We ran MACE-MPA-0 (machine-learned potential) on V7Ru (I4/mmm) and found that its single-crystal elastic constant C44 is 53.12 GPa, its ν (Hill average) is 0.359, its vL (polycrystal) is 6.564 km s⁻¹, its polycrystalline transverse sound velocity is 3.076 km s⁻¹ and its Debye temperature from elastic constants is 433.4 K.

When CoNi3Ag2 (P3m1, trigonal) is calculated with EAM (force field), the single-crystal elastic constant C44 is 36.14 GPa, the ν (Hill average) is 0.352, the vL (polycrystal) is 4.349 km s⁻¹, the polycrystalline transverse sound velocity is 2.080 km s⁻¹ and the Debye temperature from elastic constants is 293.4 K.

When PbCd2Se2Te (P3m1, trigonal) is calculated with PET-OMAD-S (machine-learned potential), the single-crystal elastic constant C44 is 29.08 GPa, the ν (Hill average) is 0.319, the vL (polycrystal) is 3.353 km s⁻¹, the polycrystalline transverse sound velocity is 1.728 km s⁻¹ and the Debye temperature from elastic constants is 195.1 K.

We ran PET-MAD-S 1.6 (machine-learned potential) on In4GaP4Bi (R3m, rhombohedral) and found that its single-crystal elastic constant C44 is 23.22 GPa, its ν (Hill average) is 0.311, its vL (polycrystal) is 4.162 km s⁻¹, its polycrystalline transverse sound velocity is 2.181 km s⁻¹ and its Debye temperature from elastic constants is 243.0 K.